DFT results

When Li3BiO3 (R-3) is calculated with HSEsol, the enthalpy of formation is -1.58 eV atom⁻¹.

We ran r²SCANh on Ca2 Nb1 O6 Y1 (P21/c) and found that its enthalpy of formation is -3.40 eV atom⁻¹.

When Cl4 Cs1 Na1 Zn1 (I-4) is calculated with r²SCANh, the enthalpy of formation is -1.87 eV atom⁻¹.

We ran DFT-r2SCAN on Mn2Ge3 (P-3m1) and found that its enthalpy of formation is 0.05 eV atom⁻¹.

We ran DFT-r2SCAN on HgAl2S4 (Fd-3m) and found that its enthalpy of formation is -0.97 eV atom⁻¹.

When Pt5 Si2 (R-3m) is calculated with DFT-r2SCAN, the enthalpy of formation is -0.65 eV atom⁻¹.

When CdSnF6 (R-3) is calculated with r²SCAN0, the enthalpy of formation is -2.72 eV atom⁻¹.

We ran r²SCAN+D4 on Br3 Ga1 S3 Se3 (C2/m) and found that its enthalpy of formation is -0.34 eV atom⁻¹.

When YbTe (P63/mmc) is calculated with DFT-PBE, the enthalpy of formation is -1.50 eV atom⁻¹.

When As1 Ba1 H1 Zn1 (P4/nmm) is calculated with DFT-PBE, the enthalpy of formation is -0.65 eV atom⁻¹.

We ran DFT (LDA) on Ca3Al2Ge3 (Cmcm) and found that its enthalpy of formation is -0.59 eV atom⁻¹.

We ran DFT-PBE on LiMnSnO4 (Imma) and found that its enthalpy of formation is -1.73 eV atom⁻¹.

We ran r²SCAN+U on Co1 Li4 O6 Ti1 (C2/m) and found that its enthalpy of formation is -2.27 eV atom⁻¹.

When CaLa4Si3O13 (P63) is calculated with DFT-r2SCAN, the enthalpy of formation is -3.57 eV atom⁻¹.

When Gd1 Pd1 Sn1 (Pnma) is calculated with DFT-PBE, the enthalpy of formation is -0.91 eV atom⁻¹.

We ran DFT-r2SCAN on Li2 Pb1 Yb1 (Fm-3m) and found that its enthalpy of formation is -0.47 eV atom⁻¹.

We ran DFT-HSE06 on Al1 Be2 Na1 Se4 (I-4) and found that its enthalpy of formation is -0.94 eV atom⁻¹.

We ran DFT-r2SCAN on Hf4Ni4Ir3Pt5 (Cmmm) and found that its enthalpy of formation is -0.85 eV atom⁻¹.

We ran DFT-PBE on Li4Fe2O7(O2) (P1) and found that its enthalpy of formation is -1.30 eV atom⁻¹.

We ran r²SCAN+rVV10 on Ag2TcCl6 (Fm-3m) and found that its enthalpy of formation is -0.74 eV atom⁻¹.

When Co1 F6 Li1 Rb2 (Fm-3m) is calculated with DFT-r2SCAN, the enthalpy of formation is -2.78 eV atom⁻¹.

We ran r²SCAN+rVV10 on Ag1 Tb1 Te2 (P-421m) and found that its enthalpy of formation is -1.08 eV atom⁻¹.

We ran r²SCAN+U on FeBPO4(OH)2 (P3221) and found that its enthalpy of formation is -2.03 eV atom⁻¹.

We ran DFT-PBE on Fe5 Ga3 O12 (P1) and found that its enthalpy of formation is -1.40 eV atom⁻¹.

When GdBe2B4O8(BO3) (Pna21) is calculated with DFT-r2SCAN, the enthalpy of formation is -2.87 eV atom⁻¹.

We ran r²SCAN+rVV10 on Cl1 O2 Pa1 (Cmcm) and found that its enthalpy of formation is -3.36 eV atom⁻¹.

When As1 Cu4 Te3 (Cmm2) is calculated with DFT-r2SCAN, the enthalpy of formation is -0.01 eV atom⁻¹.

When Na2 Ni3 O6 (C2/m) is calculated with DFT-HSE06, the enthalpy of formation is -1.21 eV atom⁻¹.

We ran DFT-PBE on Ag2 Ba1 Ge1 S4 (I-42m) and found that its enthalpy of formation is -0.79 eV atom⁻¹.

We ran DFT-r2SCAN on Ag2 Ba1 S4 Si1 (I-42m) and found that its enthalpy of formation is -1.07 eV atom⁻¹.

When Hf4 Li2 Mg2 Os3 (I4/mmm) (no spin) is calculated with DFT-r2SCAN, the enthalpy of formation is -0.37 eV atom⁻¹.

When Ruddlesden–Popper antiperovskite Li7O2Br3 is calculated with DFT-r2SCAN, the enthalpy of formation is -1.84 eV atom⁻¹.